Simulation summary

Task: estimate the LAK on r²SCAN+rVV10 geometries result for 2H-MoTe2:Ta (P63/mmc, 12.5% Mo-site substitution, [Ta] = 1.6×10²¹ cm⁻³) (bulk layered material, ordered neutral dopants, lattice constants fixed at pristine r2SCAN+rVV10 values, SOC neglected) (remark: not checked against measurements).
Answer: proportion of the CBM wavefunction residing on Ta 2.8 % and conduction band edge spin splitting (minority minus majority) 0.018 eV

Task: estimate the LAK on r²SCAN geometries result for Ta-substituted InGaZnO4 (R3m, 25% of the Ga sublattice, 3.1×10²¹ cm⁻³) (gallium and zinc occupying different crystal layers, neutral dopant superlattice, r2SCAN cell parameters of the undoped host, SOC excluded) (remark: not checked against measurements; dopant states pin the Fermi level, so the carrier count is an estimate).
Answer: proportion of the CBM wavefunction residing on Ta 2.3 % and conduction band edge spin splitting (minority minus majority) 0.038 eV